First-principles data

With SCAN+rVV10, we obtain for Ta_Nb⁰ (site 1 of 2) in Ta4Nb2C3 (P3m1) (36-atom cell, from the pure elements) (remark: doubtful: it includes the strain energy of another functional's geometry) a formation energy E_f of -0.04 eV.

With HSE06+D3(BJ), we obtain for Zn_i⁰ in ZnSbI (Cmcm) (30-atom cell, from the pure elements) (remark: doubtful: it includes the strain energy of another functional's geometry) a formation energy E_f of 1.55 eV.

With GGA-PBEsol, we obtain for V_Sb⁰ (site 3 of 4) in Al7As3Sb4 (R3m) (42-atom cell, from the pure elements) a formation energy E_f of 2.78 eV.

Calculations on V_Zr⁰ (site 2 of 3) in Zr5S8 (C2/m) (26-atom cell, Zr-rich) with GGA-PBEsol yield a formation energy E_f of 4.33 eV.

With r2SCAN+SOC, we obtain for C_i⁰ in NbW3Al2N6 (P1) (36-atom cell, from the pure elements) (remark: doubtful: it includes the strain energy of another functional's geometry) a formation energy E_f of 1.16 eV.

Calculations on a neutral O interstitial in Ag5Pb2O6 (P-31m) (39-atom cell, from the pure elements) with r2SCAN meta-GGA yield a formation energy E_f of 0.91 eV.

With PET-OMat-S (machine-learned potential), we obtain for Au_Sb⁰ (site 3 of 3) in La2Rh3AuSb4 (P-4m2) (30-atom cell, from the pure elements) a formation energy E_f of 1.35 eV.

Calculations on S_i⁰ in RbAlS2 (C2) (32-atom cell, from the pure elements) with GGA-PBEsol (remark: doubtful: the cell, or its vacuum, may be too small for this result) yield a formation energy E_f of 0.17 eV.

Calculations on Ga_In⁰ (site 5 of 5) in In5Ga2As7 (P1) (28-atom cell, from the pure elements) with GGA-PBEsol yield a formation energy E_f of -0.18 eV.

Calculations on V_Al⁰ (site 2 of 2) in TiTaRu4Al2 (P4/mmm) (32-atom cell, from the pure elements) with r2SCAN meta-GGA yield a formation energy E_f of 5.38 eV.

Calculations on V_Ga⁰ (site 1 of 5) in Ga5AlP5As (P3m1) (48-atom cell, from the pure elements) with DFT-LDA (remark: doubtful) yield a formation energy E_f of 4.11 eV.

With MACE-MPA-0 (machine-learned potential), we obtain for a neutral I-on-Pd antisite defect in I₆PdRb₂ (I4/m, No. 87) (36-site supercell, all Δμ = 0 relative to the elemental phases) a formation energy E_f of 1.46 eV.